DFT results

According to r2SCAN meta-GGA, an O atom (bonded to 1 In, 1 Ga and 1 Zn; to 2 In, 1 Ga and 1 Zn without the defect; 2.15 Å from the defect) at an O vacancy (charge +2; the missing O was bonded to 2 In, 1 Ga and 1 Zn; nearest metals Zn at 2.1 Å, In at 2.5 Å, In at 2.5 Å, Ga at 2.7 Å and In at 3.5 Å) in amorphous In-Ga-Zn oxide (In:Ga:Zn = 3:1:1) (remark: not checked against measurements; a learned potential made the glass; includes a lasting rearrangement of the glass; without the cell's charged background, about 0.2 eV higher per unit of positive charge; with the core hole its sign may differ) has an initial-state ΔBE(O 1s) vs. the O mean in the defect-free film of -0.01 eV and an initial-state contribution to the O 1s binding energy shift, referenced to the same atom with no defect present of 0.21 eV.
According to r2SCAN+rVV10, wurtzite Al0.67Sc0.33N with 2.08% Zn and 2.08% Si on the cation sublattice (0 GPa, Al30Sc16SiZnN48 quasirandom supercell, single configuration) has a longitudinal acoustic velocity along c (open circuit) of 8.77 km s⁻¹.
According to HSE06 ΔSCF on r2SCAN geometries, a Zn atom (neighbours O at 1.88, 1.95 and 2.05 Å; H at 1.75 Å; nearest metal Zn at 2.62 Å; 1.75 Å from the defect) at an O vacancy holding two H (charge 0; as two H on metals; the missing O was bonded to 1 In, 1 Ga and 2 Zn; nearest metals Ga at 1.8 Å, Zn at 2.0 Å, In at 2.2 Å, Zn at 2.3 Å and In at 3.6 Å) in amorphous InGaZnO4 (cooled at 270 K/ps) (remark: not checked against measurements; a learned potential made the glass) has a Zn 2p core-level binding energy shift relative to the Zn average in the defect-free film of 0.16 eV.
At the transition-state theory on HSE06-D3(BJ)//r2SCAN+rVV10 level, the reaction O-H* + MoO2Cl2 → O-MoO2Cl* + HCl at a full inhibitor layer of (dimethylamino)trimethylsilane (bound by SiMe3(NMe2) + H* → SiC3H9* + C2H7N; 2.7 per nm²), less one molecule per cell, on amorphous MoO3 with 4.1 OH per nm² (a model of molybdenum's native oxide) (1.46 nm² cell, gas at 10 Pa) (remark: not checked against measurements; from a constrained structure, not a true saddle; one patch of a glass that a learned potential made; with estimated vibrations) shows an Arrhenius activation energy of the reaction from the adsorbed state at 400 °C of 0.75 eV, a common logarithm of the forward reaction rate coefficient (per second, from the adsorbed state) at 400 °C of 7.6 and a base-10 logarithm of the reactive sticking coefficient, 400 °C of -3.2.
According to r2SCAN with HSE06 band edges, the point defect Li(i) in cuprite copper(I) oxide (remark: a lower state may be missing; a further charge may be stable) has a highest stable charge state of 1 e and a lowest thermodynamically stable charge state of 0.00 e.
At the B2GP-PLYP-D3(BJ)//ωB97X-D3(BJ) level, the gas-phase dissociative ionization e⁻ + HNsBu2 → CH3CH2CH(CH3)NHC(CH3)CH2CH3⁺ + H + 2 e⁻ (parent molecule: di-sec-butylamine) (remark: this method's mean absolute error is over its lab check's limit) shows a thermochemical threshold at 0 K of 8.32 eV.
According to PBEsol on rescaled r2SCAN geometries, the Si-N pair (Si on Cu's site and interstitial N) in Cu [Fm-3m] (108-site supercell, 1.73 Å apart, sharing no host neighbours, N beside 5 Cu) (remark: not checked against measurements) has an E_b (positive if bound) of 0.391 eV.
At the ωB97X-D3(BJ) level, the vapor-phase conversion of SiCl4 and Al(CH3)3 into SiCl3CH3 and Al(CH3)2Cl by exchange of ligands shows a r_Si–C (new bond in product 1) of 1.84 angstrom, a Mayer bond order of the first product's new silicon–carbon bond of 1.18, a q_Si (Hirshfeld, product 1) of 0.36 e, a length of the newly formed Al–Cl bond in the second product of 2.11 angstrom, an Al-Cl Mayer BO (bond formed, product 2) of 1.14 and a Hirshfeld (stockholder) charge on the second product's Al atom of 0.58 e.